compound & symmetry & case & theory & remark & result \\
\hline
Sc$_{4}$C (10$\bar{1}$2) & P$\bar{3}$m1 & Sc-terminated, with Sc, Sc and Sc beneath & r²SCAN & - & work function 3.09 eV \\
Mg$_{2}$TaN$_{3}$ & C2/m & Mg-on-Ta antisite (Mg$_\text{Ta}$) & r²SCAN with HSE06 band edges & further charges may be stable & transition level above valence band (0/-1) 0.00 eV; transition level below conduction band (0/-1) 2.13 eV; transition level above valence band (-1/-2) 0.01 eV; transition level below conduction band (-1/-2) 2.12 eV; transition level above valence band (-2/-3) 0.03 eV; transition level below conduction band (-2/-3) 2.10 eV \\